Crystal, Method, Remark, Result
HgCdO2(11-1) [C2/m] covered by BN(0001) [P63/mmc], r²SCAN+rVV10 with HSE06 band edges, -, ΔE_v (BN relative to HgCdO2) -0.448 eV; ΔE_c (BN relative to HgCdO2) 3.22 eV
vertical LaOCl/MoS2 heterostructure of monolayers, r²SCAN+rVV10, -, interface binding energy 13.4 meV/Å^2; interlayer separation 3.30 angstrom; potential step due to the interface dipole -0.0944 eV
film of Ru(10-11) [P63/mmc] on ZrO2(110) [P21/c], r²SCAN+rVV10 with HSE06 band edges, this method failed a lab check: a barrier's change between two metals on one substrate, Schottky barrier Φ_n 1.90 eV; Schottky barrier Φ_p 3.30 eV
Mg(0001) [P63/mmc]/LaSb(100) [Fm-3m], r²SCAN+rVV10, -, W_sep 0.878 J m⁻²; smallest cross-interface atomic separation 2.88 angstrom; contact potential difference Φ(Mg) − Φ(LaSb) -0.0241 eV